r²SCAN-L predicts that MgZnY in P-62m has a N(E) within ~0.2 eV of EF of 0.986 states/eV per atom. SCAN+rVV10 predicts that Pt2Cu3Al3 in P-62m (on the lattice of Ni2Cu3Al3) has a N(E) within ~0.2 eV of EF of 0.232 states/eV per atom. WC predicts that LaRu2As2 in I4/mmm has a N(E) within ~0.2 eV of EF of 0.516 states/eV per atom. DFT (LDA) predicts that Ag4OBrI in I4mm (on the lattice of Na4OBrI) has a N(E) within ~0.2 eV of EF of 0.332 states/eV per atom.